With PET-MAD-S 1.6 (machine-learned potential), we obtain for ScSeS in C2/m a formation enthalpy of -1.7 eV atom⁻¹.
Calculations on the (001) surface of NiGe in P4/nmm (4.8 Å film) with HSEsol+SOC yield a theoretical Eg of 0.0 eV.
Calculations on Fe₂Rh₃Cu in P3̄m1 with DFT-r2SCAN yield a theoretical Eg of 0.0 eV.
With r2SCAN+SOC, we obtain for a (112̄0) slab of BaPd₂Au in R3̄m (6.9 Å thick layer) a theoretical Eg of 0.0 eV.
With DFT-PBEsol, we obtain for a (001) slab of TlCdBr₃ in Pnma (22.8 Å thick layer) an E_vac − E_CBM of 3.4 eV.
With DFT-r2SCAN, we obtain for Ti6IrPd in Pm-3 an electronic DOS in a window of about ±0.4 eV centered on the Fermi energy of 1.276 states/eV per atom.
With DFT-r2SCAN, we obtain for a (110) slab of TaWN₂ in Cmc2₁ (12.2 Å thick layer) a specific surface energy of 2.3 J/m2.
With LDA+U+SOC, we obtain for a (010) slab of Mg₅VO₆ in C2/m (4.5 Å thick layer) a maximum local spin moment of 1.821 Bohr magnetons and a largest absolute orbital contribution to an atom's magnetic moment of 0.024 Bohr magnetons.
With DFT-r2SCAN, we obtain for Cl incorporated on the O sublattice (Cl(O)) in infinite-layer LaNiO₂ (1 in every 16 substituted) an electronic DOS in a window of about ±0.4 eV centered on the Fermi energy of 0.096 states/eV per atom, a total magnetic moment per cell of 0.000 Bohr magnetons and a maximum local spin moment of 0.999 Bohr magnetons.
Calculations on a (010) slab of SrCuCo₂F₈ in Cmmm (10.8 Å thick layer) with DFT-r2SCAN (remark: doubtful) yield a specific surface energy of 0.4 J/m2.
Calculations on Sb incorporated on the Hg sublattice (Sb(Hg)) (site 3 of 3) in ordered Mg₀.₁₂₅Cd₀.₅Hg₀.₃₇₅S in P3m1 (1 in every 9 substituted) with DFT-PBEsol (remark: doubtful: the moment doesn't fit the electron count, so bands are partly filled on this k-mesh) yield a total magnetic moment per cell of 0.556 Bohr magnetons and a maximum local spin moment of 0.139 Bohr magnetons.
Calculations on the neutral In vacancy (V(In)) (site 3 of 4) in ordered In₀.₅Ga₀.₅Se₀.₈₇₅Te₀.₁₂₅ in Pm (32 atoms/cell) with r2SCAN+D3(BJ) yield a mean radial shift ⟨Δr⟩ of the defect's first neighbours (negative if inward) of -0.348 angstrom and a maximum displacement of a host atom from its unrelaxed position of 1.197 angstrom.
Calculations on a sheet of TaMoReS₆ in Cm (1-layer-thick film) with rev-vdW-DF2 yield a theoretical smallest direct gap of 1.267 eV.
Calculations on the neutral Ga vacancy (V(Ga)) in Li₂TlGaSe₄ in I4̄ (64 atoms/cell) with DFT-HSE06 yield a theoretical widest DOS gap near the Fermi level EF of 0.867 eV, a theoretical electronic gap between occupied and empty levels of 0.867 eV, a total magnetic moment per cell of 1 Bohr magnetons and a maximum local spin moment of 0.169 Bohr magnetons.
With DFT-HSE06, we obtain for Ge substituting for Al (next to 6 Al, 3 Co, 4 Rh and 1 Ru) in RuRh2Co2Al5 in Cm (1 in 15) an electronic DOS in a window of about ±0.4 eV centered on the Fermi energy of 0.128 states/eV per atom.
Calculations on O incorporated on the N sublattice (O(N)) (next to 3 Al and 1 Sc) in ScGaAlN₃ in P6₃mc (1 in every 18 substituted) with DFT-PBEsol yield a substitution energy E_sub of -1.1 eV.
Calculations on Pb substituting for Ge (site 2 of 6) in Ge8S3Se3Te2 in Cm (1 in 16) with r2SCAN+rVV10 yield a lattice parameter along the a axis of 9.131 angstrom, a unit-cell edge length b of 7.712 angstrom, a lattice constant c of 11.14 angstrom, an average nearest-neighbor distance at the 3-coordinate dopant site of 2.939 angstrom and an atomic volume change ΔΩ/Ω0 of 1.900 %.
Calculations on a (110) slab of V₅Sb₄ in I4/m (6.9 Å thick layer) with DFT-PBEsol yield an electron work function of 4.4 eV.
Calculations on Cd incorporated on the Au sublattice (Cd(Au)) in purple plague (AuAl₂) in Fm3̄m (1 in every 8 substituted) with r2SCAN+D3(BJ) yield an electronic DOS in a window of about ±0.4 eV centered on the Fermi energy of 0.268 states/eV per atom.
Calculations on Eu incorporated on the Sr sublattice (Eu(Sr)) in ordered Sr₀.₅Ca₀.₅AuSn in P3̄m1 (1 in every 6 substituted) with DFT-HSE06 yield an electronic DOS in a window of about ±0.4 eV centered on the Fermi energy of 0.298 states/eV per atom, a spin polarization ratio near the Fermi energy of 1.23 %, a total magnetic moment per cell of 7.338 Bohr magnetons and a maximum local spin moment of 7.025 Bohr magnetons.
Calculations on a neutral Ta-on-Ir antisite (Ta(Ir)) in Ta₄IrC₂ in Cmcm (42 atoms per supercell, pure elements as reference) with PET-OMat-S (machine-learned potential) yield an E_f of 2.5 eV.
Calculations on the neutral Pt vacancy (V(Pt)) in PtIn₆ in P4/mmm (Pt-rich environment, 28 atoms per supercell) with WC (remark: doubtful: it includes the strain energy of another functional's geometry) yield an E_f of 1.3 eV.
With DFT-PBEsol, we obtain for the (11-20) surface of LiAuC2 in P-6m2 (13.1 Å film) a specific surface energy of 0.3 J/m2.
Calculations on neutral C in an interstitial position (Cᵢ) in RhPd₃ in Pm3̄m (32 atoms/cell) with DFT-PBEsol yield an electronic DOS in a window of about ±0.4 eV centered on the Fermi energy of 1.532 states/eV per atom.
In experiments on undoped KTaO3 (perovskite, Pm-3m), the band gap is 3.5 eV (approximate). With B3LYP, we obtain for As incorporated on the Ta sublattice (As(Ta)) in cubic potassium tantalate (doped with 25% arsenic) a theoretical widest DOS gap near the Fermi level EF of 3.329 eV and a theoretical electronic gap between occupied and empty levels of 3.329 eV.
With DFT-PBEsol, we obtain for the (100) surface of GaTaO4 in C2/m (6.0 Å film) an E_vac − E_CBM of 3.2 eV.
Calculations on a (100) slab of Ti₂Pd₂Ag in P4/mbm (7.4 Å thick layer) with r2SCAN+D3(BJ)-ATM yield a theoretical Eg of 0.0 eV.
With DFT-r2SCAN, we obtain for ordered MnSi₀.₇₅Ge₀.₂₅ in R3 a net spin moment of 1.0 Bohr magnetons per atom.
With DFT-r2SCAN, we obtain for the neutral Se vacancy (V(Se)) (3-fold site) in Mo₆BiSe₈ in R3̄ (30 atoms/cell) an electronic DOS in a window of about ±0.4 eV centered on the Fermi energy of 0.388 states/eV per atom.
Calculations on a (110) slab of CrMn₂Ni in P4/mmm (4.1 Å thick layer) with optB88-vdW (remark: doubtful) yield an electron work function of 4.5 eV.
Calculations on a (010) slab of BeHg₄Te₅ in Cm (8.9 Å thick layer) with HSEsol yield an ionization potential (IP) of 5.5 eV.
With DFT-r2SCAN, we obtain for a sheet of Pt₃S₂TeSe₃ a ⟨dNN⟩ of 2.458 angstrom, a geometric thickness (center to center of the outermost atoms) of 3.078 angstrom, a lattice parameter along the a axis of 3.684 angstrom, a unit-cell edge length b of 19.12 angstrom, a mean bond length at the Se site for 3-fold coordination of 2.521 angstrom and a mean bond length at the Te site for 3-fold coordination of 2.643 angstrom.